Calculated properties

Crystal, Symmetry, Case, Method, Result
Mg₂Rh₅GaB₂, "P4/mbm, no. 127", "In on the Ga site, sublattice concentration 1/4", r2SCAN, cell length a 9.391 Å; cell length c 2.921 Å; mean dopant-site bond length (CN = 8) 2.650 Å; volumetric strain based on volume per atom 1.604 %
Ta2SnO6, C2/c, "Bi substituting for Sn, 1 in 4", HSE06, computed widest gap in the density of states around E_F 3.016 eV; computed E_gap (HOMO-LUMO) 0.000 eV
Sr₂Cu₂BiSb, "C2/m, no. 12", -, HSE06, enthalpy of mixing ΔH_mix from the P63/mmc end members SrCuBi and SrCuSb 1.166 meV/atom
Zr₅C₄N, "C2/m, no. 12", -, r2SCAN, cell length a 5.750 Å; b lattice parameter 3.319 Å; cell length c 13.65 Å